amorphous SiO2 film surface with an areal OH density of 4.1/nm², reaction O-H* + Hf(OiPr)4 → O-Hf(OiPr)3* + iPrOH (Hf(OiPr)4 = tetraisopropoxohafnium) at a full inhibitor layer of acetic acid (bound by AcOH + OH* → C2H3O2* + H2O; 3.4 per nm²), 1.45 nm² cell by rev-vdW-DF2//r2SCAN+rVV10 (remark: not checked against measurements; one patch of a glass that a learned potential made; the slab has a lower form) → ΔEr for forming the adsorbed products from the non-interacting reactants -0.82 eV
pristine Mo(110), surface Mo atom (bonded to 10 Mo, and to 2 Cl and Mo of the adsorbate; 0.1 Å above the adsorbate-free surface's top heavy atom) beside the adsorbed product of the step MoOCl4 → MoOCl3* + Cl*, coverage 0.89 per nm² by PBEsol ΔSCF on r2SCAN+rVV10 geometries (remark: its lab check passed, but had no case like this; the product may have lower forms) → Mo 3d5/2 binding energy (referenced to the Fermi level, calibrated to one measured line) 227.86 eV, molybdenum 3d5/2 core-electron binding energy shift (ΔCEBE) from the same level in the substrate -0.04 eV
otherwise bare Si(001)-2×1, band of the Si-Cl stretch of Cl bonded to Si (mixed with the motion of the slab's own bonds; one mode per cell) at the reacting site before the step Cl* + H* → HCl(g) (at the two atoms of one dimer (Si-Cl and Ge-H)), 2.4 nm² cell by PBEsol (remark: not checked against measurements; rough, from few k-points) → integrated IR absorption intensity per cell, summed over both in-plane polarisations 130 km/mol
amorphous Al2O3 film surface with an areal OH density of 7.2/nm², reaction PCl3 → PCl2* + Cl*, 1.11 nm² cell by HSE06-D3(BJ)//r2SCAN+rVV10 (remark: r2SCAN+rVV10 missed its lab check on barriers; a lower path may exist; one patch of a glass that a learned potential made; the slab has a lower form) → saddle-point energy relative to the isolated reactants 0.34 eV
tetragonal (P42/nmc) Hf0.5Zr0.5O2 with Ti on 18.8% of the cation sites, stress-free, one quasi-random Hf13Zr13Ti6O64 cell by HSE06 (remark: not checked against measurements; the tetragonal cell is distorted, and is tetragonal only on average) → shortest axis of the pseudocubic unit cell 5.037 Å, intermediate pseudocubic lattice parameter 5.050 Å, max(apc, bpc, cpc) 5.272 Å
gaseous Co(allyl)(CO)3⁺, doublet, cation of: (allyl)tricarbonylcobalt by ωB97X-D3(BJ) → highest Hirshfeld spin population on one carbonyl ligand 0.03
gaseous SFBr, name: bromofluorosulfur by ωB97M-V without VV10//ωB97X-D3(BJ) → magnitude of the dipole moment 0.86 D
HfO2/SiO2 on s-Si0.75Ge0.25(001) (pseudomorphic to Si), O atom (bonded to 1 P at 1.63 Å and 1 Si at 1.64 Å with an angle of 151°; bonded to the added P; at the Si0.75Ge0.25/SiO2 interface at the channel's lower face) at a Si dangling bond (backed by two Ge and one O) with P in place of the Si (charge 0; 0.3 Å into the Si0.75Ge0.25 from the Si0.75Ge0.25/SiO2 interface at the channel's lower face) in a stack by HSE06 ΔSCF (remark: atoms' shifts narrowly missed their lab check; one small model of the interface; the alloy is an ordered stand-in) → O 1s XPS chemical shift from the mean line inside the amorphous SiO2 on the top face of the channel in the defect-free stack -1.04 eV